Computed values

We ran r2SCAN meta-GGA on an O atom (bonded to 2 Ga and 1 Zn; 3.12 Å from the defect) at an O vacancy holding one H (charge -1; as H on metal; the missing O was bonded to 2 Ga and 1 Zn; nearest metals Ga at 1.6 Å, Zn at 1.7 Å, Ga at 2.1 Å, Ga at 3.1 Å and Zn at 3.5 Å) in a-InGaZnO4 model prepared by cooling at 3 K/ps (remark: not checked against measurements; a learned potential made the glass; it may ionize in a larger cell; metals trap two of the electrons, and in HSE06 such forms are almost never as stable as charge +1; without the cell's charged background, about 0.2 eV higher per unit of positive charge; with the core hole its sign may differ) and found that its initial-state O 1s core-level binding energy shift relative to the O average in the defect-free film is 0.00 eV and its defect-induced initial-state shift in the O 1s binding energy of the same atom is -0.03 eV.